Computed values

When Ba₂CoOsO₆ in P4/mmm (ordered, space group P4/mmm, 67% unlike pairs) is calculated with r²SCAN, the net magnetic moment μ is 0.57 Bohr magnetons per atom.

We ran HSE on Ge₂MnSe₄ in C2/m (spin spiral with a rotation angle of 120°) and found that its net magnetic moment μ is 0.00 Bohr magnetons per atom.

We ran PBEsol+U on VSnO₄ in I4₁md (parallel (FM) spin order) and found that its net magnetic moment μ is 0.17 Bohr magnetons per atom.

When Heusler TaCo₂Al is calculated with GGA-PBEsol, the net magnetic moment μ is 0.49 Bohr magnetons per atom. Experiment gives it a saturation moment per atom of 0.375 μB (L2_1).

We ran HSE on Mn2B3 in Cmcm (spins alternating (001) planes) and found that its net magnetic moment μ is 0.00 Bohr magnetons per atom.

We ran DFT-LDA on L12 FePd₃ in Pm3̄m (ferromagnetic (001) sheets with alternating magnetization) and found that its net magnetic moment μ is 0.00 Bohr magnetons per atom. Experimentally, FePd3 (Cu3Au type (L1_2), Pm-3m) has a saturation moment per atom of 0.975 μB.

We ran LAK on InMn₂Rh₃ in P4/mmm (+1.6% axial strain along [001] at fixed cross-section) and found that its net magnetic moment μ is 1.55 Bohr magnetons per atom.

We ran MS2 on CoIn in Pm3̄m and found that its net magnetic moment μ is 0.41 Bohr magnetons per atom.

We ran GGA-PBEsol on Mn₂AlZn in P4/mmm and found that its net magnetic moment μ is 1.27 Bohr magnetons per atom.

When CrAg₅ in C2/m is calculated with LAK, the net magnetic moment μ is 0.00 Bohr magnetons per atom.

We ran BLYP on BaMoV₂O₈ in P3̄m1 and found that its net magnetic moment μ is 0.15 Bohr magnetons per atom.

We ran r2SCAN+D4 on a freestanding sheet of copper(II) chloride (-2.4% in-plane uniaxial strain perpendicular to the shortest lattice vector) and found that its net magnetic moment μ is 0.33 Bohr magnetons per atom.